First-principles data

clean Cu(111), ordered monolayer of the alkyne C20H38 (R-C≡CH → RCC* + ½ H2, R = octadecyl), 4.55 molecules per nm², 1 per cell / rev-vdW-DF2 (remark: this kind of calculation missed its lab check; such changes were mostly too negative) / coating-induced work function change -1.88 eV